Ca2MnMoO6 (R3)
functional: r2SCAN
maximum on-site magnetic moment: 3.87 Bohr magnetons
magnetization: 0.00 T
energy change from FM to the most stable non-FM ordering: -23.3 meV per magnetic atom

LiFeF4 (No. 109)
functional: r2SCAN+rVV10
volume per atom: 10.5 Å3/atom

Cr3ReO8 (No. 10)
functional: r2SCAN
maximum on-site magnetic moment: 2.12 Bohr magnetons
magnetization: 0.87 T
Fermi-level spin polarization magnitude: 97 %
energy change from FM to the most stable non-FM ordering: 11.9 meV per magnetic atom

CdFeO3 (No. 62)
functional: r2SCAN+U
maximum on-site magnetic moment: 3.75 Bohr magnetons
magnetization: 0.88 T
Fermi-level spin polarization magnitude: 100 %
energy change from FM to the most stable non-FM ordering: 14 meV per magnetic atom

RbSnIO6 (P6322)
functional: r2SCAN+rVV10
G: 26 GPa
Young's modulus of elasticity: 68 GPa

Na2PtH4 (No. 139)
functional: r2SCAN
electronic contribution to the dielectric constant from r2SCAN: 3.32

MgPoF6 (No. 148)
functional: r2SCAN
density: 4.87 g cm⁻³
energy relative to the most stable decomposition products: 29 meV/atom
cohesive energy of the solid: 4.02 eV per atom

triclinic EuBO3
functional: r2SCAN
density: 5.91 g cm⁻³
energy relative to the most stable decomposition products: 35 meV/atom
cohesive energy of the solid: 6.37 eV per atom

Mg(ClO4)2·4H2O (C2/m)
functional: r2SCAN+D3
density: 2.14 g cm⁻³
energy relative to the most stable decomposition products: 43 meV/atom

Gd3Co8B6 (No. 69)
functional: r2SCAN
maximum on-site magnetic moment: 7.04 Bohr magnetons
magnetization: 0.39 T
Fermi-level spin polarization magnitude: 15 %

Mn2SnO6 (P42/mnm)
functional: r2SCAN+rVV10
maximum on-site magnetic moment: 2.45 Bohr magnetons
magnetization: 0.00 T
energy change from FM to the most stable non-FM ordering: -42.8 meV per magnetic atom

Cs2CoO3 (No. 24)
functional: r2SCAN+U
maximum on-site magnetic moment: 2.87 Bohr magnetons
magnetization: 0.00 T
energy change from FM to the most stable non-FM ordering: -205 meV per magnetic atom